First-principles data

Formula, System, Method, Remark, Result
gaseous Ni(OH)(Me-amd), "name: (N,N'-dimethylacetamidinato)(hydroxo)nickel", ωB97X-D3(BJ), -, internuclear separation R(Ni–O) 1.770 Å; shortest distance from the central nickel atom to a ligand nitrogen atom 1.913 Å; longest Ni(center)–N(ligand) distance 2.074 Å; angle N-Ni-N 67 °; smallest N–Ni–O bond angle 122 °; θ_max(N–Ni–O) 171 °
gaseous Ni(dmamp)⁻, "triplet, anion of: (1-dimethylamino-2-methyl-2-propoxo)nickel", ωB97X-D3(BJ), a ground state's spin is unsure, internuclear separation R(Ni–O) 1.948 Å; internuclear separation R(Ni–N) 2.157 Å; angle between the Ni–N and Ni–O bonds 86 °